We ran r2SCAN meta-GGA on RhGaGe2 (Cmcm, orthorhombic) and found that its average QTAIM atomic volume of Rh is 17.9 Å^3, its average QTAIM atomic volume of Ga is 14.9 Å^3 and its average QTAIM atomic volume of Ge is 16.5 Å^3.
When Mg2Cd2O3(OH)2 (P-3m1, trigonal) is calculated with r2SCAN+rVV10, the energy separation between the two highest valence bands is 0.00 eV.
When SrCa2Al6 (P6/mmm, hexagonal) is calculated with r2SCAN meta-GGA, the distance between nearest aluminum atoms is 2.62 Å, the distance between the nearest calcium and aluminum atoms is 3.30 Å and the distance between the nearest strontium and aluminum atoms is 3.33 Å.
We ran r2SCAN+rVV10 on Rb3Tm3ThTe8 (R-3m, rhombohedral) (remark: 4f levels left out) and found that its convex hull distance ΔE_hull is 6 meV per atom, its crystallographic density Dx is 5.82 g/cm3 and its formation energy with SOC is -1.557 eV/atom.